We ran r2SCAN meta-GGA on HfZr2TiO8 (Pm) (+3% biaxial strain in the (001) plane, other dimensions held) and found that its energy relative to the unstrained cell is 28.77 meV/atom and its mean in-plane stress, positive in tension is 7.214 GPa.
When orthorhombic C4 Hf1 Ta1 V2 (Cmmm) is calculated with MS0, the energy of formation is -0.5 eV per atom.
We ran GFN1-xTB (tight binding) on Ga2Al2PAs3 (R3m) and found that its volume is 22 Å³ per atom.
We ran GFN1-xTB (tight binding) on trigonal As1 In2 P1 (P3m1) ((0001) in-plane biaxial strain of +1.2%) (remark: without LO-TO splitting) and found that its top optical phonon is 337 cm⁻¹.
When ScGa5N6 (Cm) is calculated with r2SCAN+D3(BJ)-ATM, the mean electronic relative permittivity is 5.735 and the long-wavelength refractive index (mean over directions) is 2.395.
We ran HSE12 on tetragonal Cr1 Rh1 (P4/mmm) and found that its elastic Debye temperature is 593.7 K.
We ran r2SCAN meta-GGA on Zr3Li3Cu2 (P-62m) and found that its energy of formation is 0.1 eV per atom.
When cubic thallium(I) astatide (Fm-3m) is calculated with HSE06 hybrid DFT, the volume is 47 Å³ per atom.
When rhombohedral B2 O6 Sn1 Ti1 (R-3) ((11-20) in-plane biaxial strain of -0.8%) is calculated with HISS, the calculated smallest direct gap is 3.600 eV.
When tetragonal Mo2 Nb3 Rh1 (P4/mmm) is calculated with DFT (PBEsol), the volume is 16 Å³ per atom.
We ran rSCAN on zinc-blende CdS (F-43m) (+1.5% uniaxial strain along [111]) and found that its calculated band gap is 1.3 eV. When unstrained CdS (sphalerite, F-43m) is measured, the band gap is 2.42 eV (298 K).
When rhombohedral Cr1 F6 Rb1 (R-3) ((0001) in-plane biaxial strain of -1.2%) is calculated with LDA+U, the volume is 13 Å³ per atom.
When monoclinic Ni1 V5 (P2/m) ((001) in-plane biaxial strain of +0.5%) is calculated with r2SCAN meta-GGA, the lattice constant a is 3.011 Å, the lattice constant b is 4.201 Å, the lattice constant c is 6.233 Å, the density is 6.800 g/cm³, the mean distance to the nearest neighbour is 2.501 Å and the shortest distance from Ni to its first shell of neighbours is 2.501 Å.
We ran PET-MAD-S 1.6 (machine-learned potential) on tetragonal Se1 Si2 Te1 Ti2 (P4mm) (remark: doubtful: it relaxed to a cell whose proportions differ from the given one's by over 8%) and found that its elastic constant C44 is 30.76 GPa, its Poisson's ratio (Hill average) is 0.175, its longitudinal speed of sound in a polycrystal is 4.451 km/s, its transverse speed of sound in a polycrystal is 2.794 km/s and its elastic Debye temperature is 343.2 K.
When orthorhombic Cd1 Te4 Zn3 (Pmm2) is calculated with PET-OMat-S+D3(BJ) (machine-learned potential), the volume is 30 Å³ per atom.
When zinc-blende GaN (F-43m) (at 3 GPa) is calculated with DFT (PBEsol), the bulk modulus is 201 GPa. In the lab, GaN (wurtzite, P63mc) at ambient pressure shows a bulk modulus of 195 GPa.
We ran DFT (PBEsol) on CdPb3Se2STe (Cm) (remark: doubtful) and found that its static permittivity is 30.
We ran r2SCAN meta-GGA on tetragonal Ag1 Al4 (I4/m) and found that its calculated band gap is 0.0 eV.
We ran HSE06 hybrid DFT on trigonal C1 Cr1 Hf1 (P3m1) (remark: without LO-TO splitting) and found that its top optical phonon is 648 cm⁻¹.
When orthorhombic Co3 Ta1 (Pmmn) is calculated with PBEsol+SOC, the net moment is 0.6 μB per atom.
We ran DFT (PBEsol) on tetragonal Cu2 Se4 Si1 Sr1 (I-42m) and found that its energy of formation is -0.7 eV per atom.
We ran rMS-RPBEl on orthorhombic Sc1 Zr3 (Pmm2) and found that its volume is 24 Å³ per atom.
When Mg2LaZnP3 (P63/mmc) is calculated with DFT (PBEsol), the lowest optical phonon at the zone centre (negative if imaginary) is 30.63 cm⁻¹.
When cubic C1 Hf1 N3 Ta3 (Pm-3m) is calculated with DFT (PBEsol), the bulk modulus is 339 GPa.